{"formula": "rutile GeO₂ (P42/mnm) with a 4.17% Ti fraction on the Ge sublattice (1.5×10²¹ cm⁻³)", "case": "neutral dopants in a periodic supercell, undoped r2SCAN lattice parameters, without SOC", "xc": "DFT (r2SCAN)", "remark": "not checked against measurements", "shift on doping of the lowest level into which the conduction band edge splits [eV]": 0.180, "spectral weight of the lowest level into which the conduction band edge splits [%]": 72, "shift on doping of the second-lowest level into which the conduction band edge splits [eV]": 0.239, "spectral weight of the second-lowest level into which the conduction band edge splits [%]": 22}
{"formula": "Al on Ga's site with added F near the interface of amorphous HfO2 on amorphous InGaZnO4", "case": "1.0 Å into the amorphous InGaZnO4 from interface 1", "xc": "DFT (r2SCAN)", "remark": "one site in one model; shallow levels aren't counted; the passivant doesn't stay bonded at the defect; includes a wider rearrangement of the stack", "stable charge with the Fermi level at the VBM of amorphous InGaZnO4 [e]": 1, "stable charge with the Fermi level at the CBM of amorphous InGaZnO4 [e]": -1}
{"formula": "rock salt PbS", "case": "point defect Ge_S", "xc": "hybrid DFT (HSE06)", "remark": "a lower state may be missing; this method missed its lab check on levels", "emission width at 300 K (electron capture at charge -1) [eV]": 0.24}
{"formula": "monoclinic HfO2", "sg": "P21/c", "case": "Ti on Hf's site next to interstitial N, charge +1, atom: O with 1 N at 1.44 Å, 2 Hf at 2.15 to 2.39 Å and 1 Ti at 2.17 Å, 1.4 Å from the defect", "xc": "PBEsol ΔSCF on r2SCAN geometries", "remark": "such values missed their lab check", "core-level O 1s binding-energy shift (relative to the same site in the perfect crystal) [eV]": 2.31, "core-level O 1s binding-energy shift (relative to the mean over O's sites in the perfect crystal) [eV]": 2.07}
{"formula": "cristobalite-like GeSe₂", "sg": "I4̄2d", "case": "point defect Au_Ge", "xc": "DD-RSH-CAM", "remark": "spin-orbit coupling matters here, and is left out; less sure for a partly filled d or f shell", "transition level above valence band (-2/-3) [eV]": 2.47, "transition level below conduction band (-2/-3) [eV]": 0.38}
{"formula": "β-Si3N4(0001) with 6.0 NH2 and 6.0 NH per nm²", "case": "C atom (in a molecule with no bond to the surface; bonded to 3 H and N; one of 4 alike) of intact adsorbed Mo(NtBu)2(NMe2)2, coverage 0.67 per nm²", "xc": "r2SCAN ΔSCF on r2SCAN+rVV10 geometries", "remark": "its lab check passed, but had no case like this", "core-level C 1s binding energy (from the vacuum level of the adsorbate-free surface, calibrated to one measured line) [eV]": 289.87}
{"formula": "Si dangling bond (backed by three Si) with added S near the interface of SiO2 on Si0.75Ge0.25(001) strained to Si", "case": "in the Si₀.₇₅Ge₀.₂₅, 0.8 Å away from interface 2", "xc": "hybrid DFT (HSE06)", "remark": "one site in one model; the passivant also bonds to other atoms; the defect moves or rebonds away from this site; this method missed its lab check", "isotropic Si-29 hyperfine coupling of the atom with the most spin (charge state 0) [MHz]": -305.9}
{"formula": "an O vacancy with added H near the interface of amorphous HfO2 on amorphous Al2O3", "case": "0.1 Å into the amorphous Al2O3 from interface 1", "xc": "DFT (r2SCAN)", "remark": "one site in one model; the passivant doesn't stay bonded at the defect; the defect moves or rebonds away from this site; its depth differs with its charge; the same calculation in HSE06 missed its lab check", "transition level above valence band of amorphous HfO2 (+3/+1) [eV]": 2.88}
{"formula": "amorphous In-Ga-Zn oxide (In:Ga:Zn = 5:1:3)", "case": "O atom (neighbours Ga at 1.79 Å (which has 4 O), Zn at 1.94 Å (4 O), In at 2.23 Å (4 O); 3.48 Å from the defect) at an O vacancy holding one H (charge -1; as H on metal; the missing O was bonded to 2 In, 1 Ga and 1 Zn; nearest metals Ga at 1.8 Å, In at 2.1 Å, In at 2.2 Å, Zn at 2.2 Å and In at 3.5 Å)", "xc": "LAK on r2SCAN geometries", "remark": "such values missed their lab check; a learned potential made the glass; it may ionize in a larger cell; metals trap two of the electrons, and in HSE06 such forms are almost never as stable as charge +1", "quadrupole coupling C_Q of ¹⁷O [MHz]": 4.35, "field-gradient asymmetry η": 0.73}
{"formula": "In-Ga-Zn oxide (amorphous, 2:3:1 metal atomic ratio)", "case": "O atom (bonded to 2 Ga and 1 Zn at 1.84 to 2.07 Å), defect-free, melt-quenched sample 7", "xc": "LAK on r2SCAN geometries", "remark": "such values missed their lab check; a learned potential made the glass", "quadrupole coupling C_Q of ¹⁷O [MHz]": 5.60}
{"formula": "H_i in a-In-Sc-O (In:Sc = 5:1)", "case": "mean value over the sites", "xc": "HSE06 (relaxed in HSE06)", "remark": "a learned potential made the glass; not checked against measurements; in r2SCAN it would probably ionise first at some sites", "lowest single-hop barrier (charge -1, H moves among the metals) [eV]": 0.78}
{"formula": "alpha-Al₂O₃", "sg": "R3̄c", "case": "point defect C_Al, total magnetization (μB): 0 for q = +1, 1 for q = 0", "xc": "hybrid DFT (HSE06)", "mass-weighted displacement ΔQ between the charge states (+1/0) [amu^½ Å]": 1.52, "largest displacement of an atom between the charge states (+1/0) [Å]": 0.20}
{"formula": "ordered Hf₀.₅Zr₀.₅O₂", "sg": "Pc", "case": "F_O–Y_Hf complex, polar orthorhombic phase, Hf and Zr in alternate (001) planes, charge -1, spin 1/2, on the O site with 1 Hf and 2 Zr at a mean 2.11 Å, about C1 symmetry, nucleus: Hf with 7 O at 2.06 to 2.23 Å, 3.39 Å from the atom with the most spin", "xc": "PBEsol on HSE06 geometries", "remark": "hardly checked against measurements for such a metal; this charge is never the stable one; the isotropic part lacks core polarization", "isotropic ¹⁷⁷Hf hyperfine coupling a [MHz]": 26.1, "axial ¹⁷⁷Hf hyperfine coupling b (A∥ = a + 2b) [MHz]": -0.97}
{"formula": "F_O in amorphous Ga-Zn oxide (Ga:Zn = 5:1)", "case": "O site, originally CN = 3 with r(O–Ga) = 1.84, 1.86 Å and r(O–Zn) = 2.03 Å, EC − EF = 0, w.r.t. ½F₂ and ½O₂", "xc": "DD-PBE0", "remark": "a learned potential made the glass; not checked against measurements; one site in one model; the ion has left its site, so it's more like an interstitial near a neutral vacancy", "formation energy (charge -1) [eV]": -0.55}
{"formula": "w-AlN", "case": "Hf_Al–Nᵢ complex, charge-state-specific ground-state geometry", "xc": "DFT (r2SCAN)", "remark": "not checked against measurements", "lowest principal value of the elastic dipole (positive if it expands the crystal) (charge -2, Fermi level at the valence band top) [eV]": 3.4, "middle principal value of the elastic dipole (positive if it expands the crystal) (charge -2, Fermi level at the valence band top) [eV]": 30.6, "highest principal value of the elastic dipole (positive if it expands the crystal) (charge -2, Fermi level at the valence band top) [eV]": 37.5}
{"formula": "glassy Nb₂O₅", "case": "reaction Nb-O + CH3OH → Nb-OCH3 + H-O of one molecule with one Nb-O bond, a single 1.8 Å bond, picked for its low product energy, between the attacked Nb (bound to 5 O) and the leaving O (bound to 2 Nb, bond angle 142°)", "xc": "transition-state theory on r2SCAN+rVV10", "remark": "not checked against measurements; a learned potential made the glass; other bonds change too; may be several orders of magnitude too high; the search is unsure in glasses with a metal; the attacked bond doesn't fully break; no tunnelling or back reaction", "log10 of the rate constant in s⁻¹ (once the molecule is beside the bond, 25 °C)": -0.8, "log10 of the rate per bond in s⁻¹ (in equilibrium with the gas at 1 bar, 25 °C)": -2.6}
{"formula": "zinc blende SiC", "case": "point defect Pt_Si, 3C polytype, charge -1, spin 3/2, about Td symmetry, nucleus: Si with 4 C at 1.87 to 1.89 Å, 6.17 Å from the atom with the most spin, mean of 12 alike", "xc": "hybrid DFT (HSE06)", "remark": "the isotropic part lacks core polarization", "isotropic ²⁹Si hyperfine coupling a [MHz]": -0.58, "axial ²⁹Si hyperfine coupling b (A∥ = a + 2b) [MHz]": -0.25}
{"formula": "the reaction Si2H6* → 2 SiH3* on Mo(110) precovered with 3.6 Br per nm²", "case": "1.12 nm² cell", "xc": "rev-vdW-DF2", "remark": "this method missed its lab check on clean surfaces' barriers; an adsorbed state may be short-lived; the barrier may be far too high, as the path may not begin at the reactant's lowest pose; only an estimate, as no saddle converged", "reverse activation barrier from the separately adsorbed products [eV]": 0.78}
{"formula": "NiSi₂", "sg": "Fm3̄m", "case": "vacancy-assisted antimony migration, substitutional on the Si site, paired with V_Si", "xc": "RPBE on r2SCAN geometries", "remark": "not checked against measurements", "solute-vacancy binding energy (positive if they attract) [eV]": 0.69}
{"formula": "gaseous SbCl2(NEtMe)", "case": "name: dichloro(ethylmethylamido)antimony", "xc": "binary-encounter-Bethe (BEB) theory on Hartree-Fock orbitals with an ωB97M-V threshold", "remark": "not checked against measurements", "electron-impact ionization rate coefficient (Maxwellian electrons, kT = 2 eV) [m³/s]": 5e-16, "electron-impact ionization rate coefficient (Maxwellian electrons, kT = 3 eV) [m³/s]": 4e-15, "electron-impact ionization rate coefficient (Maxwellian electrons, kT = 5 eV) [m³/s]": 2.6e-14, "electron-impact ionization rate coefficient (Maxwellian electrons, kT = 10 eV) [m³/s]": 1.4e-13}
{"formula": "polar Pca2_1 Hf₀.₅Zr₀.₅O₂(001) slab between the (110) faces of two molybdenum electrodes shorted together", "case": "8 cation planes thick, ordered alloy, bcc Mo strained to fit the film, abrupt single-domain model, polarization counted from cubic fluorite, with Hf in place of all the outermost cations at its top interface, polarized toward the top interface, at the interface that the polarization points toward", "xc": "r2SCAN+rVV10", "remark": "not checked against measurements", "areal density of contacts from the film's O to the electrode's Mo [per nm²]": 11.4, "shortest length of contacts from the film's O to the electrode's Mo [Å]": 2.12, "mean length of contacts from the film's O to the electrode's Mo [Å]": 2.19, "areal density of contacts from the film's Hf to the electrode's Mo [per nm²]": 27.8, "shortest length of contacts from the film's Hf to the electrode's Mo [Å]": 2.79, "mean length of contacts from the film's Hf to the electrode's Mo [Å]": 3.22}
{"formula": "Al", "sg": "Fm3̄m", "case": "solute Sb atoms", "xc": "RPBE on r2SCAN geometries", "remark": "the same calculation in r2SCAN missed its lab check on differences between solutes", "equilibrium activation energy of diffusion by vacancies, from its most stable site [eV]": 0.85}
{"formula": "NH₂ at the mono-H-terminated Ge(110) surface, one H per topmost Ge", "case": "molecularly adsorbed at 0.74 per nm²", "xc": "RPBE-D3//r2SCAN+rVV10", "remark": "not checked against measurements; at best metastable, as a reacted form is lower in r2SCAN+rVV10; a bond of the surface opens", "adsorption energy (negative if bound) [eV]": -1.07}
{"formula": "the gas-phase ion-pair formation e⁻ + Ir(NMe2) → Ir⁻ + NMe2⁺ (rearranged) + e⁻", "xc": "r2SCAN-D4//ωB97X-D3(BJ)", "remark": "not checked against measurements", "thermochemical threshold energy at 0 K [eV]": 7.34}
{"formula": "IrCl(CO)₃* dissociation to IrCl(CO)₂* + CO* on Ir-precovered IrAl(110) (Al/Ir termination, 15.6 Ir adatoms nm⁻²)", "case": "1.02 nm² surface supercell", "xc": "harmonic transition-state theory on r2SCAN+rVV10//rev-vdW-DF2", "remark": "the same calculation in rev-vdW-DF2 missed its lab check on clean surfaces' barriers; it may split as it lands; the barrier may be far too high, as the path may not begin at the reactant's lowest pose; may be too fast, as any rise to the separated fragments isn't counted", "log10 of the forward rate constant in s⁻¹ (200 °C)": 4.9, "log10 of the forward rate constant in s⁻¹ (300 °C)": 6.3, "log10 of the forward rate constant in s⁻¹ (400 °C)": 7.3}
{"formula": "B1-MgO/B1-ZnO (110) superlattice", "case": "repeating sequence of 3 then 1 cation planes, unstressed cell", "xc": "r2SCAN+rVV10", "remark": "not checked against measurements", "energy relative to 0.75 rock-salt MgO + 0.25 wurtzite ZnO [meV per formula unit]": 34.3}
{"formula": "amorphous ternary oxide containing gallium and zinc in a mole ratio of 1 to 5", "case": "O atom (bonded to 4 Zn; to 5 Zn without the defect; 3.25 Å from the defect) at an O vacancy with one H 2.4 Å away (charge -1; as H on metal; the missing O was bonded to 4 Zn; the metals nearest to the vacant site are Zn at 1.6 Å, Zn at 1.6 Å, Zn at 1.8 Å, Zn at 2.3 Å and Zn at 3.2 Å)", "xc": "DFT (r2SCAN)", "remark": "not checked against measurements; a learned potential made the glass; the structure isn't a minimum in HSE06; it may ionize in a larger cell; metals trap two of the electrons, and in HSE06 such forms are almost never as stable as charge +1; without the cell's charged background, about 0.2 eV higher per unit of positive charge; with the core hole its sign may differ", "initial-state O 1s binding-energy shift (relative to its element's mean in the defect-free film) [eV]": -0.64, "initial-state O 1s binding-energy shift (relative to the same atom without the defect) [eV]": -0.36}
{"formula": "Ba-doped polar orthorhombic Hf₀.₅Zr₀.₅O₂ (Pca2₁) with Ba on 6.25% of cation sites and charge-compensating vacancies on 3.12% of O sites", "case": "(111) thin film, 0% epitaxial strain, one Hf₁₅Zr₁₅Ba₂O₆₂ SQS supercell, lowest unconstrained path found for ferroelectric switching of 32 f.u.", "xc": "HSE06 on r2SCAN+rVV10 geometries", "remark": "not checked against measurements; the path passes a structure below both polar states", "switching barrier [meV per formula unit]": 32.8}
{"formula": "the reaction Si3H8* → SiH3SiH2SiH2* + H* on Si-terminated tetragonal MoSi2(112) precovered with 8.1 Cl per nm²", "case": "1.24 nm² cell", "xc": "harmonic transition-state theory on rev-vdW-DF2", "remark": "this method missed its lab check on clean surfaces' barriers; the surface itself rearranges; the layer has a lower arrangement that the search missed; the layer rearranges into a higher form than its reference, and a lower one may exist; may include a further rebuilding of the surface", "log10 of the forward rate constant in s⁻¹ (200 °C)": -4.0, "log10 of the forward rate constant in s⁻¹ (300 °C)": -1.2, "log10 of the forward rate constant in s⁻¹ (400 °C)": 0.8}
{"formula": "H2O, assisted by H₃PO₄, cleaving the Si-Si bond of SiHF-Si in water on an edge of a ten-atom silicon cluster capped with H modelling a (100) surface", "case": "explicit solvation by 3 further H2O, 1 mol dm⁻³ etchant, by an associative mechanism", "xc": "PBE0-D3(BJ)/SMD//B3LYP-D4", "remark": "this method missed its lab check", "Gibbs energy of the reactant complex relative to the separated reactants (25 °C) [kJ/mol]": 28.2, "Gibbs energy of the first transition state relative to the separated reactants (Si-O forms and H transfer, 25 °C) [kJ/mol]": 78.0, "Gibbs energy of the first intermediate relative to the separated reactants (adduct, 25 °C) [kJ/mol]": 57.2, "Gibbs energy of the second transition state relative to the separated reactants (Si-Si breaks, 25 °C) [kJ/mol]": 83.8, "Gibbs energy of the second intermediate relative to the separated reactants (with the bond broken and a new group on the center, 25 °C) [kJ/mol]": 77.6, "Gibbs energy of the third transition state relative to the separated reactants (3 H transfers, 25 °C) [kJ/mol]": 85.3}
{"formula": "(101)-oriented α-cristobalite SiO₂ with surface concentrations of 2.4 × 10¹⁴ OSi(CH3)3/cm² and 2.4 × 10¹⁴ OH/cm²", "case": "C atom (in a molecule with no bond to the surface; bonded to H and 2 N) of intact adsorbed imidazole, 0.61 nm⁻² coverage", "xc": "HSE06 ΔSCF on r2SCAN+rVV10 geometries", "remark": "not checked against measurements; one of several forms of this termination", "core-level C 1s binding-energy shift (relative to C bonded to H and 2 N in gaseous imidazole) [eV]": -0.78}
{"formula": "pristine Cu₂O(111) after adsorption of 2.4 HCl/nm²", "case": "removal of one surface atom as H2O(g), surface unit cell of 1.24 nm²", "xc": "r2SCAN+rVV10", "remark": "not checked against measurements; a rebuilt layer, which a real surface needn't reach; an upper bound", "removal energy (at the easiest site found, with any ligands taken from the surface) [eV]": 1.21}